Simulation summary

According to r2SCAN+rVV10, ordered Tl3Te1.5S0.5 (space group C2/m) has a states at the Fermi level of 0.030 per eV per atom.
According to r²SCAN, the Mg-Ga compound MgGa5 (space group Cm) has a states at the Fermi level of 0.35 per eV per atom.
At the r²SCAN level, the Y-Sc-Pd compound YSc5Pd6 (space group Cmmm) shows a states at the Fermi level of 0.61 per eV per atom.
According to r²SCAN, the yttrium ruthenium boride Y2Ru5B4 (space group Fmmm) has a states at the Fermi level of 0.61 per eV per atom.
At the r²SCAN level, the strontium tantalum oxide Sr4Ta3O10 (space group I4/mmm) shows a states at the Fermi level of 0.23 per eV per atom.
According to r²SCAN, the La-Y-In compound La3YIn12 (space group P4/mmm) has a states at the Fermi level of 0.54 per eV per atom.
According to r²SCAN, the Ca-Mg-Zn compound Ca3Mg3Zn2 (space group P-62m) has a states at the Fermi level of 0.70 per eV per atom.
At the r²SCAN level, the Sc-Ru-Al compound Sc2Ru3Al (space group P63/mmc) shows a states at the Fermi level of 0.65 per eV per atom.